## hexagonal MoRu [P$\bar{6}$m2, #187]
optB88-vdW results
density of states N(E) averaged over approximately E$_{F}$ ± 0.2 eV: 0.898 states/eV per atom
Fermi velocity averaged over the Fermi surface: 5.223 10⁵ m/s

## ScSb$_{2}$Se$_{4}$Br, 2D slab
PBEsol results
VBM depth below vacuum: 5.23 eV

## orthorhombic zinc silicon nitride, (010) face, t$_{film}$ = 12.6 Å
PET-MAD-S 1.6 (machine-learned potential) results
specific surface energy: 2.15 J m⁻²

## trigonal Ti$_{3}$Mo$_{3}$C$_{4}$Si$_{2}$ [P3m1, #156], Hf incorporated on the Mo sublattice ($\mathrm{Hf_{Mo}}$) (site 2 of 3), dopant: Hf, 16.7%
PBE results
density of states N(E) averaged over approximately E$_{F}$ ± 0.4 eV: 0.447 states/eV per atom

## NiCuZn2 [Pmmm], (110) surface, 8.4 Å film
PBEsol results
remark: doubtful
density of states N(E) averaged over approximately E$_{F}$ ± 0.2 eV: 0.408 states/eV per atom

## tetragonal ordered Ge$_{2.5}$Si$_{0.5}$N$_{4}$ [I$\bar{4}$, #82], neutral vacancy on the Ge sublattice ($\mathrm{V_{Ge}}$) (site 1 of 2), supercell size: 28 atoms
WC results
cell spin magnetic moment: 4 Bohr magnetons
largest on-site spin moment: 0.470 Bohr magnetons

## rhombohedral AlGaO$_{3}$ [R3c, #161], neutral antisite Al on the Ga sublattice ($\mathrm{Al_{Ga}}$), supercell size: 40 atoms, reference: pure elements
r2SCAN+D4 results
energy of formation: -3.01 eV

## D022 TaGa$_{3}$, (100) face, t$_{film}$ = 9.5 Å
PBE results
remark: doubtful: it includes the strain energy of another functional's geometry
specific surface energy: 1.36 J m⁻²

## monoclinic ordered Pt$_{3}$Si$_{1.5}$Ge$_{0.5}$ [C2/m, #12]
PET-OMat-S (machine-learned potential) results
volume per atom: 15.6 Å^3/atom

## TiAl$_{2}$, thin film exposing the (010) face, thickness ~12 Å, Ir replacing the outermost Al atoms
LDA results
calculated E$_{gap}$: 0.00 eV

## Ge2Bi3SbTe8 [Pm]
HSE06@PBE results
calculated lowest direct band-gap energy E$_{dir}$: 0.752 eV

## monoclinic IrCo$_{2}$ [C2/c, #15], (001) face, t$_{film}$ = 4.2 Å
PBE results
density of states N(E) averaged over approximately E$_{F}$ ± 0.2 eV: 1.199 states/eV per atom
electron spin polarization in an energy window around E$_{F}$: -3.76 %
largest on-site spin moment: 1.877 Bohr magnetons

## rhombohedral ordered Ga$_{0.4}$Al$_{0.6}$Sb$_{0.8}$As$_{0.2}$ [R3m, #160]
PBE results
formation energy: -0.20 eV atom⁻¹

## CuI [R3m], Zn substituting for Cu (site 4 of 4), 25% Zn
PBE results
remark: doubtful: the moment doesn't fit the electron count, so bands are partly filled on this k-mesh
cell spin magnetic moment: 0.897 Bohr magnetons
largest on-site spin moment: 0.518 Bohr magnetons

## rhombohedral ordered Sn$_{1.5}$Ge$_{1.5}$N$_{4}$ [R$\bar{3}$m, #166], neutral vacancy on the Ge sublattice ($\mathrm{V_{Ge}}$) (6-fold site), supercell size: 28 atoms
PBEsol results
cell spin magnetic moment: 3.999 Bohr magnetons
largest on-site spin moment: 0.195 Bohr magnetons

## FeNiTe2 [P-3m1]
optB86b-vdW results
density of states N(E) averaged over approximately E$_{F}$ ± 0.2 eV: 0.940 states/eV per atom
Fermi velocity averaged over the Fermi surface: 3.038 10⁵ m/s